Q: What does r2SCAN give for orthorhombic NaLi$_2$PO$_4$ [Pnma] (600 K)?
A: The κ$_{lat}$ is 2.4 W m-1 K-1, the lattice thermal conductivity κ$_{pure}$ of isotopically pure material is 2.5 W m-1 K-1, the lattice thermal conductivity at a crystallite size of 100 nm is 2.2 W m-1 K-1, the thermal diffusivity α (lattice only) is 0.70 mm²/s, the constant-volume volumetric heat capacity ρc_v is 3.49 MJ/(m³ K) and the heat-capacity-weighted anharmonic phonon linewidth as a percentage of frequency is 6.3.

Task: estimate the r²SCAN+rVV10 result for NaCl-type sodium iodide (300 K).
Answer: κ$_{lat}$ 2.2 W m-1 K-1, lattice thermal conductivity κ$_{pure}$ of isotopically pure material 2.2 W m-1 K-1, lattice thermal conductivity at a crystallite size of 100 nm 1.5 W m-1 K-1, thermal diffusivity α (lattice only) 1.7 mm²/s, constant-volume volumetric heat capacity ρc_v 1.24 MJ/(m³ K) and heat-capacity-weighted anharmonic phonon linewidth as a percentage of frequency 7.6
Measurements on it find a thermal conductivity of 0.018 W/(cm K) (rocksalt, 298 K).

Q: What does r2SCAN give for half-Heusler NbIrSn (300 K)?
A: The κ$_{lat}$ is 20 W m-1 K-1, the lattice thermal conductivity κ$_{pure}$ of isotopically pure material is 21 W m-1 K-1, the lattice thermal conductivity at a crystallite size of 100 nm is 11 W m-1 K-1, the thermal diffusivity α (lattice only) is 10 mm²/s, the constant-volume volumetric heat capacity ρc_v is 1.97 MJ/(m³ K) and the heat-capacity-weighted anharmonic phonon linewidth as a percentage of frequency is 0.37.

Q: What does r²SCAN+U give for monoclinic SrVO$_3$ [P2$_1$/m] (300 K)?
A: The κ$_{lat}$ is 4.7 W m-1 K-1, the lattice thermal conductivity κ$_{pure}$ of isotopically pure material is 4.7 W m-1 K-1, the lattice thermal conductivity at a crystallite size of 100 nm is 3.2 W m-1 K-1, the thermal diffusivity α (lattice only) is 2.2 mm²/s, the constant-volume volumetric heat capacity ρc_v is 2.13 MJ/(m³ K) and the heat-capacity-weighted anharmonic phonon linewidth as a percentage of frequency is 3.0.

Q: What does r2SCAN give for NaBa4Sb3O12 [Im-3m] (at 300 K)?
A: The κ$_{lat}$ is 3.5 W m-1 K-1, the lattice thermal conductivity κ$_{pure}$ of isotopically pure material is 3.5 W m-1 K-1, the lattice thermal conductivity at a crystallite size of 100 nm is 2.6 W m-1 K-1, the thermal diffusivity α (lattice only) is 1.5 mm²/s, the constant-volume volumetric heat capacity ρc_v is 2.37 MJ/(m³ K) and the heat-capacity-weighted anharmonic phonon linewidth as a percentage of frequency is 2.5.

Q: What does r²SCAN+U+rVV10 give for orthorhombic TlFeBr$_3$ [Pnma] (300 K)?
A: The κ$_{lat}$ is 0.56 W m-1 K-1, the lattice thermal conductivity κ$_{pure}$ of isotopically pure material is 0.56 W m-1 K-1, the lattice thermal conductivity at a crystallite size of 100 nm is 0.48 W m-1 K-1, the thermal diffusivity α (lattice only) is 0.38 mm²/s, the constant-volume volumetric heat capacity ρc_v is 1.47 MJ/(m³ K) and the heat-capacity-weighted anharmonic phonon linewidth as a percentage of frequency is 5.2.

Q: What does r²SCAN+U give for orthorhombic MgZnV$_4$O$_{10}$ [Amm2] (300 K)?
A: The κ$_{lat}$ is 4.1 W m-1 K-1, the lattice thermal conductivity κ$_{pure}$ of isotopically pure material is 4.1 W m-1 K-1, the lattice thermal conductivity at a crystallite size of 100 nm is 3.1 W m-1 K-1, the thermal diffusivity α (lattice only) is 1.7 mm²/s, the constant-volume volumetric heat capacity ρc_v is 2.39 MJ/(m³ K) and the heat-capacity-weighted anharmonic phonon linewidth as a percentage of frequency is 3.0.

Task: estimate the r²SCAN+rVV10 result for Ba3LaScS6 [R-3c] (at 300 K).
Answer: κ$_{lat}$ 2.1 W m-1 K-1, lattice thermal conductivity κ$_{pure}$ of isotopically pure material 2.1 W m-1 K-1, lattice thermal conductivity at a crystallite size of 100 nm 1.4 W m-1 K-1, thermal diffusivity α (lattice only) 1.5 mm²/s, constant-volume volumetric heat capacity ρc_v 1.43 MJ/(m³ K) and heat-capacity-weighted anharmonic phonon linewidth as a percentage of frequency 2.1

Task: estimate the r2SCAN result for rhombohedral copper germanate [R-3] (600 K).
Answer: lattice contribution to the thermal conductivity parallel to a 1.6 W m-1 K-1, κ$_L$ along b 1.6 W m-1 K-1 and lattice thermal conductivity along the c axis 2.0 W m-1 K-1

Task: estimate the r2SCAN result for Tb3Si2S8I [C2/c] (at 600 K).
Answer: lattice contribution to the thermal conductivity parallel to a 0.43 W m-1 K-1, κ$_L$ along b 0.52 W m-1 K-1 and lattice thermal conductivity along the c axis 0.61 W m-1 K-1

Task: estimate the r²SCAN+rVV10 result for rhombohedral germanium phosphide [R-3m] (600 K).
Answer: κ$_{lat}$ 21 W m-1 K-1, lattice thermal conductivity κ$_{pure}$ of isotopically pure material 23 W m-1 K-1, lattice thermal conductivity at a crystallite size of 100 nm 11 W m-1 K-1, thermal diffusivity α (lattice only) 11 mm²/s, constant-volume volumetric heat capacity ρc_v 1.83 MJ/(m³ K) and heat-capacity-weighted anharmonic phonon linewidth as a percentage of frequency 0.85

Task: estimate the r2SCAN result for Cs2Sb3O(PO4)3 [P-1] (at 300 K).
Answer: κ$_{lat}$ 0.59 W m-1 K-1, lattice thermal conductivity κ$_{pure}$ of isotopically pure material 0.59 W m-1 K-1, lattice thermal conductivity at a crystallite size of 100 nm 0.57 W m-1 K-1, thermal diffusivity α (lattice only) 0.35 mm²/s, constant-volume volumetric heat capacity ρc_v 1.68 MJ/(m³ K) and heat-capacity-weighted anharmonic phonon linewidth as a percentage of frequency 5.9